| Formula | System | Theory | Remark | Thermochemical onset at 0 K [eV] |
|---|---|---|---|---|
| the gas-phase dissociative ionization e⁻ + Co(C2Me2)(CO)2(NO) → Co(CO)2(NO) + MeC≡CMe⁺ + 2 e⁻ | C2Me2: 2-butyne | ωB97M-V//ωB97X-D3(BJ) | not checked against measurements; spin-contaminated | 10.05 |
| the gas-phase dissociative electron attachment e⁻ + VH(OEt)3 → VH(OEt)2 + OEt⁻ | - | B2GP-PLYP-D3(BJ)//ωB97X-D3(BJ) | not checked against measurements | 1.92 |
| the gas-phase ion-pair formation e⁻ + YH(NEtMe)2 → YH(NEtMe)⁻ + NEtMe⁺ (rearranged) + e⁻ | - | r2SCAN-D4//ωB97X-D3(BJ) | not checked against measurements | 8.25 |
| the gas-phase dissociative ionization e⁻ + Nb(iPr)F4 → Nb(iPr)F3 + F⁺ + 2 e⁻ | - | r2SCAN-D4//ωB97X-D3(BJ) | not checked against measurements | 23.11 |